DFT results

With r2SCAN+rVV10, we obtain for Ba2Bi3 [#71] an ω_p (E ∥ a) of 2.86 eV, a plasma frequency along the b axis of 5.70 eV, a plasma frequency along the c axis of 1.04 eV and a maximum plasma frequency over all directions of 5.70 eV.
With r2SCAN+rVV10, we obtain for NbAu3 [#123] an ω_p (E ∥ a) of 7.16 eV, a plasma frequency along the b axis of 7.16 eV, a plasma frequency along the c axis of 4.61 eV and a maximum plasma frequency over all directions of 7.16 eV.